Simulation summary

| formula | symmetry | functional | electron effective mass [mₑ] |
|---|---|---|---|
| hexagonal KNbS₂ | P6̄m2 | WC | 0.85 |